NbSi2 [P6222], free-standing (0001) nanofilm (thickness 1.32 nm), 6-layer slab at 300 K, current in the [11-20] direction, from site projections within atomic spheres by r2SCAN meta-GGA -> layer-resolved ballistic conductance fraction (layer 1 from the top, mixed Nb–Si plane) 23.6 %, layer-resolved ballistic conductance fraction (layer 2 from the top, mixed Nb–Si plane) 11.4 %, layer-resolved ballistic conductance fraction (layer 3 from the top, mixed Nb–Si plane) 10.8 %, layer-resolved ballistic conductance fraction (layer 4 from the top, mixed Nb–Si plane) 6.5 %, layer-resolved ballistic conductance fraction (layer 5 from the top, mixed Nb–Si plane) 16.0 %, layer-resolved ballistic conductance fraction (layer 6 from the top, mixed Nb–Si plane) 31.7 %
4H-SiC(0001):H (1 ML H on the top Si layer) after substitution of 12.2 H nm⁻² by I, 0.98 nm^2 surface supercell by HSE06//r²SCAN+rVV10 (remark: a rebuilt layer, which a real surface needn't reach; on the hexagonally stacked one of this polytype's two terraces; r2SCAN+rVV10 missed its lab check on level shifts) -> valence-band maximum (VBM) of the upper half-slab on the absolute vacuum scale -6.10 eV, lowest unoccupied state in the upper half of the slab, referenced to the vacuum level -4.83 eV
CH3C(CH2)NCH–NiSi(010) adsorption system (nickel/silicon surface termination, Miller indices in the b < a < c setting) by rev-vdW-DF2 (remark: this method missed its lab check) -> ΔE_f (vs. CH4(g), NH3(g), H2(g)) 3.07 eV
α-cristobalite SiO2(101) with 4.9 single silanols per nm², C atom (in a molecule with no bond to the surface; bonded to H and 2 C; one of 2 alike) of intact adsorbed Pd(acac)2, coverage 0.61 per nm² by r²SCAN+rVV10 -> bond distance R(C–H) 1.08 angstrom, minimum C–C bond length 1.39 angstrom, longest C–C bond length 1.40 angstrom, height above the topmost non-hydrogen atom of the adsorbate-free surface 1.9 angstrom
hydroxylated wurtzite ZnO(0001) surface with 5.6 OH per nm² in bridge sites, C atom (in C7H19N2Sn; bonded to 3 H and N; one of 4 alike) of the adsorbed product of the step O-H* + Sn(iPr)(NMe2)3 → O-Sn(iPr)(NMe2)2* + HNMe2, surface coverage 0.92 nm⁻² by HSE06 ΔSCF on r²SCAN+rVV10 geometries (remark: its lab check passed, but had no case like this; the slab has an unscreened polarization field; the slab's own field lowers the top's lines by roughly 0.2 eV against the substrate's; the product may have lower forms) -> C 1s binding energy (referenced to the vacuum level of the adsorbate-free surface, calibrated to one measured line) 288.95 eV
low-density amorphous InGaZnO4 (5.53 g/cm³), O atom (neighbours Ga at 1.82 Å (which has 4 O), Ga at 1.86 Å (4 O), Zn at 2.02 Å (4 O); 2.41 Å from the defect) at an O vacancy (charge +2; the missing O was bonded to 3 Ga and 1 Zn; nearest metals Ga at 2.1 Å, Zn at 2.3 Å, Ga at 2.4 Å, Ga at 2.4 Å and Ga at 3.1 Å), smeared by 1 eV, energy axis anchored to the peak position measured for ZnO by r²SCAN with half a core hole (remark: not checked against measurements; a learned potential made the glass) -> height of the only peak in the O K-edge absorption cross-section 1.23 Mb
a single Co adatom on Cu(100) with Pb in a quarter of its top layer by transition-state theory on RPBE with r²SCAN+rVV10's prefactor (remark: not checked against measurements; the adatom is metastable, as it's lower once it enters or rearranges the surface; the added element's arrangement is assumed) -> Γ_hop per path in the easiest direction at 25 °C 15000 s⁻¹, Γ_hop per path in the easiest direction at 100 °C 720000 s⁻¹, Γ_hop per path in the easiest direction at 250 °C 6.1e+07 s⁻¹, Γ_hop per path in the easiest direction at 400 °C 7.1e+08 s⁻¹
bare (101) surface of anatase TiO2, surface Ti atom (bonded to 5 O, and to N of the adsorbate; 0.7 Å below the adsorbate-free surface's top heavy atom) beside intact adsorbed N2H4, surface coverage 0.86 nm⁻² by r²SCAN ΔSCF on r²SCAN+rVV10 geometries (remark: its calibration, in a metal, may not carry over; less sure, as electrons probably drifted into a level that the hole pulls down; less sure for a transition metal in a compound) -> Ti 2p3/2 binding energy (referenced to the vacuum level of the adsorbate-free surface, calibrated to one measured line) 463.24 eV
wurtzite AlN [P63mc], Hf on Al's site next to Zn on Al's site, charge -1, spin 1/2, about Cs symmetry, nucleus: Al with 4 N at 1.87 to 1.91 Å, 3.26 Å from the atom with the most spin by r²SCAN on HSE06 geometries -> quadrupole coupling constant C_Q(²⁷Al) 3.34 MHz, Voronoi spin population of the atom 0.011 electrons
reaction Ti(N(CH3)2)2Cl2* + Si* → Ti(N(CH3)2)2Cl* + SiCl* on Si-terminated C49-TiSi2(021) (axes a < c < b) by rev-vdW-DF2 -> d_TS(Ti-Cl), breaking bond 2.37 angstrom, Cl–Si distance in the transition state, forming bond 2.78 angstrom, imaginary frequency of the transition state (magnitude, rigid slab) 19 cm⁻¹, q_Bader(ads) at the TS -1.00 e, zero-point energy correction to the forward activation energy 0.00 eV
HF attack on a WO2(OH)-OWO2OH cluster representing WO3 with W–O bond rupture in aqueous medium, plus 6 explicit H2O, etchant conc. 1 M, route beginning with attachment of the incoming group to the metal by ωB97M-V/SMD//B3LYP-D4 (remark: this method missed its lab check; the change with temperature is unreliable; the metal has fewer neighbors than in many solids, so may react far more easily than its film; the metal may hold too few waters; ωB97M-V's barriers on metals are below measured ones; forms with a further bridge, which can be much lower, were left out) -> ΔG‡ at 80 °C (maximum rise in G from the reactants or any prior minimum) 63.7 kJ mol⁻¹, common logarithm of the transition-state theory (TST) rate per bond per second in 1 molar etchant at 80 °C 3.4
gallium zinc oxide (amorphous, 5 Ga per 1 Zn), Zn atom (bonded to 5 O; 3.92 Å from the defect) at an O vacancy holding two H (charge 0; as two H on metals; the missing O was bonded to 3 Ga; nearest metals Ga at 1.9 Å, Ga at 2.1 Å, Ga at 2.6 Å, Ga at 3.0 Å and Ga at 3.4 Å) by HSE06 on r²SCAN geometries (remark: such values missed their lab check; a learned potential made the glass) -> ⁶⁷Zn quadrupole coupling C_Q (eQV_zz/h) -11.2 MHz
an antiparallel bilayer of CdI2-type ZnBr2 on SnSe2 in AbC BaC stacking, sites lettered from the bottom, anions in capitals, strained to a common lattice by rev-vdW-DF2 with spin-orbit coupling (remark: not checked against measurements) -> VBM at Γ relative to the vacuum level above -5.887 eV, proportion of the valence-band-edge state localised in layer 1 from the bottom 100 %, proportion of the valence-band-edge state localised in layer 2 from the bottom 0.00 %, conduction band minimum at M relative to the top vacuum level -5.315 eV, share of the CBM partial charge density in layer 1 from the bottom 98 %, share of the CBM partial charge density in layer 2 from the bottom 2 %
SiHCl3 adsorbed at the bare (110) facet of InP, molecular adsorption, coverage 0.68 nm⁻² by r²SCAN+rVV10 (remark: at best metastable, as a reacted form is lower in r2SCAN+rVV10) -> E_def(surface) 0.51 eV, distortion energy of the adsorbate, E_dist,ads 3.04 eV, adsorbate-surface interaction energy relative to the deformed fragments -4.12 eV, E_ads,nl (nonlocal dispersion part of the adsorption energy) -0.40 eV, ΔZPVE upon adsorption 0.02 eV, highest harmonic ν̃ of the adsorbate 2059 cm⁻¹
gaseous Zr(MeCp)Me, name: methyl(methylcyclopentadienyl)zirconium by CCSD(T)//ωB97X-D3(BJ) (remark: not checked against measurements; a ground state's spin is unsure) -> adiabatic EA 0.46 eV, vertical photodetachment energy of the anion 0.52 eV
reaction chd* → cyclo[CH2CHCHCHCHCH]* + H* on Ru(0001) precovered with 1.3 dmpd per nm², 1.59 nm² cell, chd: 1,3-cyclohexadiene, dmpd: 2,4-dimethylpentadienyl by optB88-vdW//rev-vdW-DF2 (remark: the same calculation in rev-vdW-DF2 missed its lab check on clean surfaces' barriers; any barrier to entering the layer is left out) -> transition-state energy relative to the gas-phase reactant -1.81 eV
additional N atom in a-Ta50Si20N30, one model cell, saddle point controlling the easiest unbounded migration path, neighbouring Si (1.76 Å) and Ta (2.04, 2.13 Å), no ZPE by PBEsol on rescaled r²SCAN geometries (remark: not checked against measurements; exchange with the host's own atoms wasn't searched, and may be easier; for H in metallic glasses such barriers are mostly above the measured ones; a learned potential made the glass) -> activation energy of permeability (per atom, from N2 gas) 0.37 eV, diffusion activation energy 1.47 eV
TiB2 [P6/mmm], Rh hopping between interstitial positions by optB86b-vdW on r²SCAN geometries (remark: not checked against measurements) -> barrier to migration parallel to the (001) plane 0.73 eV, activation energy for migration in three dimensions 2.19 eV, ΔE (true interstitial − most stable form, on a host atom's site) 0.41 eV, E_m for the direct interstitial mechanism, solute never residing on a host site 0.32 eV
0.25 ML O(fcc)/Ir(111)-(2×2), surface Ir atom (bonded to 9 Ir, and to N of the adsorbate; 1.1 Å below the adsorbate-free surface's top heavy atom) beside reacted Co(CO)3(NO) (split into C2CoNO3 (on Ir) and CO (on Ir and O)), surface coverage 0.98 nm⁻² by RPBE ΔSCF on r²SCAN+rVV10 geometries (remark: its lab check passed, but had no case like this; other products may be lower) -> Ir 4f7/2 binding energy (referenced to the Fermi level, calibrated to one measured line) 60.70 eV, E_B(Ir 4f7/2) − E_B(substrate Ir 4f7/2) -0.11 eV
monoclinic ZrO2 [P21/c], Cl on O's site next to Ge on Zr's site, in its lowest form at each charge by HSE06 hybrid DFT (remark: it may have changed its form; not checked against measurements) -> defect level E(+1/-1) − E_v, (001) biaxial strain of -2% 4.277 eV
La2O3(0001) (hexagonal, hydroxylated, 10.0 OH/nm²), surface O atom (bonded to H and 2 La, and to Hf of the adsorbate; donating an H bond to O; 0.1 Å above the adsorbate-free surface's top heavy atom) beside the adsorbed product of the step O-H* + Hf(NEtMe)4 → O-Hf(NEtMe)3* + HNEtMe, surface coverage 0.83 nm⁻² by r²SCAN ΔSCF on r²SCAN+rVV10 geometries (remark: its lab check passed, but had no case like this; one of several forms of this termination; the surface is metastable, as it has a lower form; the substrate's O line converged slowly; the product may have lower forms; a little less sure, as it converged slowly) -> E_B(O 1s) − E_B(substrate O 1s) 2.64 eV, core-hole screening contribution to the O 1s BE shift relative to the substrate signal 1.22 eV
otherwise clean Si(001)-2×1, band of the antisymmetric Si-H stretch of SiH2 bonded to two Ge (one mode per cell) at the reacting site before the step SiH2* → SiH* + H* (bridging neighbouring atoms of two dimers in one row (Ge and Ge)), 2.4 nm² cell by rev-vdW-DF2 -> ω_harm 2109 cm⁻¹
β-Si3N4 [P63/m], point defect Cd_Si, -2 charge state, 1 × 10²⁰ defects per cm³, excluding scattering by free carriers, isotropic average by HSE06 (partly with r²SCAN force constants) + T-matrix and Boltzmann transport (remark: the same calculation in r2SCAN missed its lab check on dopants that give free carriers; this method makes the pure crystal's conductivity far too high) -> lattice thermal conductivity κ_L at 300 K in the mass-only approximation for defect scattering 88.9 W/mK
GaN, point defect Os_Ga, charge +2, spin 1/2, about Cs symmetry, nucleus: Ga with 4 N at 1.92 to 2.01 Å, 3.19 Å from the atom with the most spin by PBEsol on HSE06 geometries -> ⁶⁹Ga quadrupole coupling constant 20.7 MHz, Voronoi spin population of the atom -0.001 electrons